Within PBEsol, Si: the Si(001) surface with 2 Ge and 3 H added, structure 506950 is found to have a total energy change from the initial state of 0.72 eV.